Simulation summary

compound  system  functional  remark  result
the reaction Rh(MeCp)* + O* → Rh* + cyclo[C(CH3)(O)CHCHCHCH]* on Rh(211)  -  rev-vdW-DF2  the saddle is only one stage's, and another may be higher; a much lower path may exist; DFT didn't follow the whole path  Rh-C distance in the transition state (breaking bond) 2.15 Å; C-O distance in the transition state (forming bond) 2.04 Å; magnitude of the transition state's imaginary frequency (rigid slab) 439 cm-1; net Bader charge on the adsorbate in the transition state -0.34 e; zero-point correction to the forward barrier -0.02 eV
interstitial O in amorphous In-Ga-O with an In/Ga atomic ratio of 1/1  site relaxing to a peroxide at q = 0, d(O–Ga) = 2.00 Å and d(O–In) = 2.16 Å on the first O, d(O–In) = 2.22, 2.34, 2.53 Å on the second, EF = E_CBM, μ_O = ½E(O₂)  HISS  a learned potential made the glass; not checked against measurements, and a related check on crystals missed; one site in one model  formation energy (charge 0) 1.19 eV; formation energy (charge -2) -1.78 eV